Calculated properties

When Bi<sub>2</sub>Tl<sub>2</sub>TeSe<sub>3</sub> [Cm] is calculated with DFT-PBEsol, the average bond length from Se to its 6 closest atoms is 3.084 Å and the average bond length from Te to its 6 closest atoms is 3.211 Å.